Computed values

compound  space group  case  functional  remark  result
L21 TiRu$_{2}$Al  -  -  MACE-MPA-0 (machine-learned potential)  -  Hill-averaged shear modulus G$_{H}$ 104.5 GPa; aggregate Young's modulus Y (VRH) 266.9 GPa; elastic stiffness coefficient c$_{11}$ 392.7 GPa; elastic stiffness coefficient c$_{12}$ 102.0 GPa; elastic stiffness coefficient c$_{44}$ 83.64 GPa; ν$_{VRH}$ 0.276
Mg$_{3}$CdZn$_{4}$O$_{8}$  #6  +2% uniaxial strain along [001]  PBEsol  -  atomic volume 12.4 Å³ per atom
InAlSb$_{2}$  #115  -  PBEsol  -  atomic volume 31.8 Å³ per atom
CdNiO$_{2}$  #166  -  PBEsol  doubtful  density of states within about 0.2 eV of the Fermi energy 0.068 states/eV per atom; spin polarisation near the Fermi level 36.02 %
NbMo  #65  -1% biaxial strain in the (001) plane  LDA  -  lattice parameter a 3.144 Å; lattice parameter b 4.468 Å; cell parameter along the c axis 4.508 Å; D$_{calc}$ 9.903 g/cm3; mean distance to the closest neighbouring atom 2.732 Å; minimum first-shell distance around Nb 2.732 Å
Hf$_{2}$GeSiO$_{8}$  #82  +1.5% uniaxial strain along [100]  PBEsol  -  cell parameter along the c axis 10.40 Å; D$_{calc}$ 8.082 g/cm3; mean distance to the closest neighbouring atom 1.791 Å; minimum first-shell distance around Hf 2.102 Å; longest Hf bond length in the first coordination shell 2.298 Å; strain averaged over the two transverse directions -0.465 %
AlGa$_{3}$AsP$_{3}$  #160  -  GW (G₀W₀@PBEsol)  -  theoretical min. direct gap 1.714 eV
ScInN$_{2}$  #31  -  PBEsol  -  transverse acoustic velocity v$_{T}$ in polycrystalline form 2.952 km/s; θ$_{D}$^el 402.7 K